First-principles data

| crystal | space group | theory | effective mass of electrons [m_e] |
|---|---|---|---|
| Zn₂SrCs₂S₄ | C2/m | HISS | 0.30 |